Calculated properties

Task: estimate the r²SCAN result for In₂Cd₂PdNiLi₂ in #115.
Answer: 400–700 nm absorption cross section per volume of a sphere in water in the small-particle limit 20 μm²/μm³ and 700–1350 nm absorption cross section per volume of a sphere in water in the small-particle limit 5.5 μm²/μm³

Task: estimate the r²SCAN result for Zn₂AgMg₄Sr in #166.
Answer: 400–700 nm absorption cross section per volume of a sphere in water in the small-particle limit 14 μm²/μm³ and 700–1350 nm absorption cross section per volume of a sphere in water in the small-particle limit 3.4 μm²/μm³

Task: estimate the r²SCAN result for InIrTi₂ in #123.
Answer: 400–700 nm absorption cross section per volume of a sphere in water in the small-particle limit 10 μm²/μm³ and 700–1350 nm absorption cross section per volume of a sphere in water in the small-particle limit 3.0 μm²/μm³

Q: What does r²SCAN give for Ag₃CaSb₂ in #71?
A: The 400–700 nm absorption cross section per volume of a sphere in water in the small-particle limit is 9.6 μm²/μm³ and the 700–1350 nm absorption cross section per volume of a sphere in water in the small-particle limit is 2.9 μm²/μm³.

Q: What does r²SCAN give for Sn₂RuMg₈ in #71?
A: The 400–700 nm absorption cross section per volume of a sphere in water in the small-particle limit is 9.3 μm²/μm³ and the 700–1350 nm absorption cross section per volume of a sphere in water in the small-particle limit is 4.4 μm²/μm³.

Q: What does r²SCAN give for Ru₅ZrSc₂B₂ in #127?
A: The 400–700 nm absorption cross section per volume of a sphere in water in the small-particle limit is 11 μm²/μm³ and the 700–1350 nm absorption cross section per volume of a sphere in water in the small-particle limit is 6.8 μm²/μm³.

Q: What does r²SCAN give for Pt₅RhHf₂ in #55?
A: The 400–700 nm absorption cross section per volume of a sphere in water in the small-particle limit is 7.2 μm²/μm³ and the 700–1350 nm absorption cross section per volume of a sphere in water in the small-particle limit is 2.8 μm²/μm³.

Task: estimate the r²SCAN result for AgMgCa₆ in #139.
Answer: 400–700 nm absorption cross section per volume of a sphere in water in the small-particle limit 65 μm²/μm³ and 700–1350 nm absorption cross section per volume of a sphere in water in the small-particle limit 4.7 μm²/μm³

Q: What does r²SCAN give for Pt₂Rh₄Sc₂B in #139?
A: The 400–700 nm absorption cross section per volume of a sphere in water in the small-particle limit is 10 μm²/μm³ and the 700–1350 nm absorption cross section per volume of a sphere in water in the small-particle limit is 5.8 μm²/μm³.

Q: What does r²SCAN give for SnGa₂Zn in #63?
A: The 400–700 nm absorption cross section per volume of a sphere in water in the small-particle limit is 3.5 μm²/μm³ and the 700–1350 nm absorption cross section per volume of a sphere in water in the small-particle limit is 1.2 μm²/μm³.

Q: What does r²SCAN give for Zn₂AgCa₃ in #123?
A: The 400–700 nm absorption cross section per volume of a sphere in water in the small-particle limit is 39 μm²/μm³ and the 700–1350 nm absorption cross section per volume of a sphere in water in the small-particle limit is 4.2 μm²/μm³.

Q: What does r²SCAN give for Y3Pd4Si4 in Immm?
A: The 400–700 nm absorption cross section per volume of a sphere in water in the small-particle limit is 27 μm²/μm³ and the 700–1350 nm absorption cross section per volume of a sphere in water in the small-particle limit is 7.4 μm²/μm³.